Computed values

When the (11-1) surface of WO3 [Cc] is calculated with r²SCAN (remark: may be polar), the surface energy is 0.62 J/m².
When the (2-1-16) surface of MgAl2SiO6 [R3] is calculated with r²SCAN, the surface energy is 1.85 J/m².
We ran r²SCAN on the (10-13) surface of Cu2AuVSe4 [P-3m1] and found that its surface energy is 0.41 J/m².
We ran r2SCAN+rVV10 on the (010) surface of Cd2SbAs [Pca21] and found that its surface energy is 0.57 J/m².
When the (001) surface of Nb2S [P4/mmm] is calculated with r2SCAN+rVV10, the surface energy is 0.33 J/m².
We ran r²SCAN on the (01-15) surface of NaTaO3 [R-3c] and found that its surface energy is 1.24 J/m².
We ran r2SCAN+rVV10 on the (01-1) surface of LiLa3Y3Al3Se14 [P1] and found that its surface energy is 0.77 J/m².
We ran r2SCAN+rVV10 on the (100) surface of RuN3Cl2 [C2/m] and found that its surface energy is 0.12 J/m².